Task: estimate the HSE06 result for ordered LaTa0.5Nb0.5O4 (No. 119) (nonmagnetic calculation).
Answer: calculated band gap 6.00 eV